DFT results

Compound; Space group; System; Method; Remark; Result
W2Rh3Zn; P4/mmm; (110) surface, 7.8 Å film; HSEsol; -; calculated bandgap 0.00 eV
Ir3NbY2; P63/mmc; yttrium-site gadolinium (Gd_Y), 1 of 12 replaced; r2SCAN meta-GGA; doubtful: it includes the strain energy of another functional's geometry; ΔE_sub 0.25 eV
InIr2W; P4/mmm; (110) face, 16.1 Å thin film; GGA-PBEsol; -; surface energy γ 2.35 J/m2
Au3Ba2BiSn4; P-4m2; neutral vacant barium site (Vac_Ba), relative to the pure elements, supercell of 30 atoms; r2SCAN meta-GGA; -; defect formation energy 2.45 eV
In3S2Se2; C2/m; (010) face, 9.6 Å thin film; r²SCAN+D3(BJ)-ATM; -; electronic DOS in a window of about ±0.2 eV centered on the Fermi energy 0.123 states/eV per atom
Ba3NiO4; R-3c; -; PBEsol+DMFT; -; "maximum dynamically screened moment of a d shell in the paramagnetic state 1.882 Bohr magnetons; maximum instantaneous local moment of a d shell 1.926 Bohr magnetons"
MgSc2Se; R-3m; (11-20) face, 5.4 Å thin film; HSE06 hybrid DFT; doubtful: it includes the strain energy of another functional's geometry; surface energy γ 1.02 J/m2
PtTi2; I4/mmm; (100) face, 6.3 Å thin film; rev-vdW-DF2; -; workfunction 3.84 eV
I3SbZn3; Pm; neutral vacant iodine site (Vac_I) (site 3 of 3), relative to the pure elements, supercell of 28 atoms; r2SCAN meta-GGA; -; defect formation energy 3.65 eV
Sc3Ni4Ge4; Immm; Si substituting for Ge (9-fold site), 1 in 12; DFT-LDA; -; electronic DOS in a window of about ±0.4 eV centered on the Fermi energy 0.577 states/eV per atom
InPdTi6; Pm-3; neutral vacant palladium site (Vac_Pd), supercell size: 32 atoms; r2SCAN meta-GGA; -; "mean outward relaxation of the nearest neighbours around the defect 0.064 angstrom; greatest distance moved by any host atom 0.068 angstrom"
chalcopyrite CuBSe2; I-42d; Fe substituting for B, 1 in 10; GW (G0W0 from r²SCAN); doubtful; "calculated largest energy gap near the Fermi level 1.327 eV; calculated E_gap (HOMO-LUMO) 1.327 eV"